Computed values

| compound | symmetry | system | functional | remark | result |
|---|---|---|---|---|---|
| hydrolysis of the Si–N bond in the SiCN cluster model Si(OH)3-N(CH3)SiH3 by H2O in aqueous solution | - | +3 explicit H2O, pure H2O, associative | LC-ωPBE-D3(BJ)/SMD//B3LYP-D4 | this method missed its lab check; ωB97M-V's Si-N barriers are far below those from measured etch rates | maximum Gibbs energy rise from the reactants or any minimum to a later transition state at 25 °C 81.3 kJ/mol; per-bond log10 TST rate (rate in s⁻¹) in water alone at T = 25 °C -1.5 |
| wurtzite GaN | P63mc | B on Ga's site next to interstitial F, charge 0, spin 1/2, about Cs symmetry, nucleus: Ga with 4 N at 1.92 to 1.95 Å, 1.92 Å from the atom with the most spin | PBEsol on HSE06 geometries | the isotropic part lacks core polarization | ⁶⁹Ga isotropic hyperfine coupling -28.9 MHz; b(⁶⁹Ga) (axial hf term, A∥ = a + 2b) 2.44 MHz |
| a-Ga-Zn-O (cation ratio Ga:Zn = 1:1) | - | O atom (bonded to 1 Ga and 2 Zn; 2.82 Å from the defect) at an O vacancy holding one H (charge -1; as H on metal; the missing O was bonded to 2 Ga and 2 Zn; nearest metals Ga at 1.7 Å, Zn at 2.1 Å, Ga at 2.3 Å, Zn at 2.4 Å and Zn at 2.8 Å) | LAK on r2SCAN geometries | such values missed their lab check; a learned potential made the glass; it may ionize in a larger cell; metals trap two of the electrons | C_Q(¹⁷O) 5.17 MHz |
| a-In-Zn-O (cation ratio In:Zn = 1:2) | - | O atom (bonded to 1 In and 3 Zn; 2.65 Å from the defect) at an O vacancy holding one H (charge +1; as H on metal; the missing O was bonded to 1 In and 3 Zn; nearest metals Zn at 1.7 Å, Zn at 2.0 Å, Zn at 2.3 Å, In at 2.8 Å and In at 3.1 Å) | DFT (r2SCAN) | not checked against measurements; a learned potential made the glass; includes a lasting rearrangement of the glass; without the cell's charged background, about 0.2 eV higher per unit of positive charge; with the core hole its sign may differ | ΔEB(O 1s, initial state) with respect to the pristine-film O average 0.24 eV; ΔEB(O 1s, initial state) with respect to the same site in the defect-free cell 0.14 eV |
| Mg on Ga's site with added H near the interface of Al2O3 on Al0.25Ga0.75N(0001) | - | 3.5 Å into the Al0.25Ga0.75N from interface 1, the Ga face, (0001), of Al0.25Ga0.75N against Al2O3 | HISS | one site in one model; its depth differs with its charge; not checked against measurements | E_pass (vs. H2 molecules, EF at Al0.25Ga0.75N midgap, exothermic if negative) -0.38 eV |
| Mo | No. 229 | ordered alloy with gold at a site fraction x = 1/16 on the molybdenum sublattice, neutral Mo15Au supercell, space group Pm-3m, uniaxial tension along [100], transverse stresses relaxed | DFT (PBEsol) | not checked against measurements; earlier instabilities weren't tested | theoretical tensile strength, taken at the first true-stress peak 20.3 GPa; engineering strain corresponding to the ideal tensile strength 11.2 %; relative change in ideal tensile strength (ITS) compared with the undoped material -32.5 % |
| silicon–oxygen bond rupture by F⁻ in water for the SiF3–OAl(OH)2(H2O) cluster representing aluminum silicate | - | 3 extra explicit H2O, [etchant] = 1 M, associative pathway | ωB97M-V/C-PCM//B3LYP-D4 | this method missed its lab check; the metal has fewer neighbors than in many solids, so may react far more easily than its film; the metal may hold too few waters; forms with a further bridge, which can be much lower, were left out | maximum Gibbs energy rise from the reactants or any minimum to a later transition state at 25 °C 31.6 kJ/mol; log10(k_Eyring/s⁻¹) per bond at 25 °C with 1 mol/L etchant 7.3 |
| PtCl2(CO)2 + CH3C(O)OH → Pt(CH3C(O)O)Cl(CO)2 + HCl (protonolysis, gas phase) | - | - | ωB97X-D3(BJ) | - | entropy of the singlet transition state for step 2 of 2 relative to the separated reactants at 298 K and 1 bar -173.0 J/(mol K); change in zero-point energy from the free reactants to the transition state of step 2 of 2 on the singlet surface -11.9 kJ/mol |
| hexagonal La2O3 | P-3m1 | Ni on La's site, charge -1, spin 1, about C3v symmetry, nucleus: La with 7 O at 2.33 to 2.80 Å, 3.32 Å from the atom with the most spin, mean of 3 alike | hybrid DFT (HSE06) | hardly checked against measurements for such a metal; the isotropic part lacks core polarization | lanthanum-139 principal hyperfine constant closest to zero -0.75 MHz; middle eigenvalue of the ¹³⁹La hyperfine interaction tensor (ordered by absolute value) -1.25 MHz; ¹³⁹La A-tensor principal component (largest in magnitude) -1.56 MHz |
| GaAs | - | Mg substitutional on Ga paired with an As monovacancy, charge +1, spin 1/2, about C3v symmetry, nucleus: Ga with 4 As at 2.47 to 2.49 Å, 3.82 Å from the atom with the most spin, mean of 3 alike | hybrid DFT (HSE06) | this charge is never the stable one; not fully relaxed; the isotropic part lacks core polarization | ⁶⁹Ga isotropic hyperfine coupling 14.6 MHz; b(⁶⁹Ga) (axial hf term, A∥ = a + 2b) 1.43 MHz |
| B substituting for Si at the Σ9 (221)[1-10] symmetric tilt grain boundary in fluorite CoSi2 | - | 0.79 solute atoms per nm² | DFT (r2SCAN) | - | minimum B-Co distance 1.95 Å; minimum B-Si distance 2.09 Å; net Bader charge of the B solute atom -0.65 e; grain boundary expansion relative to the clean boundary, measured along the boundary normal -0.03 Å |
| (001)Si/SiO2 structure | - | added As atom (bonded to 3 Si at 2.39 to 2.42 Å; 0.5 Å into the Si from the interface) at a Si dangling bond (backed by three Si, a model of the Pb1 centre) with As in place of the Si (charge 0; 0.5 Å into the Si from the interface) in a stack | hybrid DFT (HSE06) | one small model of the interface | q_IAO(As) in the ground state -0.25 e |
| monoclinic HfO2 | P21/c | Al on Hf's site next to interstitial Cu, in its lowest form at each charge | hybrid DFT (HSE06) | not checked against measurements | hydrostatic strain-induced shift in formation energy for charge state q = 0 at ΔV/V = -1.5% 17 meV; hydrostatic strain-induced shift in formation energy for charge state q = 0 at ΔV/V = +1.5% -17 meV; formation energy at -2% (001) biaxial strain relative to the unstrained crystal, q = 0 -182 meV; formation energy at +2% (001) biaxial strain relative to the unstrained crystal, q = 0 132 meV; ΔE^f (q = 0, σ ∥ [100], ε = -1%) -16 meV; ΔE^f (q = 0, σ ∥ [100], ε = +1%) 21 meV |
| Ti2N | No. 136 | sulfur trapped by the titanium vacancy, S coordinated by 5 Ti and 4 N, vacancy formation energy included, S referenced to S2 gas and removed Ti to elemental Ti | DFT (r2SCAN) | not checked against measurements | solution energy without ZPE correction 1.70 eV; ZPE-corrected solution energy 1.74 eV |
| reaction Ti(N(CH3)2)3Cp(g) + N2H4(g) → TiN(s) + CpH(g) + HN(CH3)2(g) + 2 CH3NCH2(g) + 1/2 H2(g) + NH3(g) | - | - | r2SCAN+rVV10//rev-vdW-DF2 | this method missed its lab check, putting depositions too far uphill | E_elec(products) − E_elec(reactants) 0.07 eV; ΔG at 200 °C with each gas at 1 bar -2.84 eV; ΔG at 300 °C with each gas at 1 bar -3.36 eV; ΔG at 400 °C with each gas at 1 bar -3.88 eV |
| clean Ta(110) surface | - | N atom (in C2H6N; bonded to 2 C, and to 2 Ta of the surface) of the adsorbed product of the step Hf(NMe2)4 → Hf(NMe2)3* + NMe2*, surface coverage 0.81 nm⁻² | RPBE ΔSCF on r2SCAN+rVV10 geometries | its lab check passed, but had no case like this; the product may have lower forms | N 1s binding energy (referenced to the Fermi level, calibrated to one measured line) 398.60 eV |